OFR2 gives Hf3Al4B2 [R32, #155] (remark: doubtful: the cell and its end members may not have kept one structure) a ΔH_mix relative to HfB2 (P6/mmm) and HfAl2 (P6/mmm) of 347.3 meV/atom.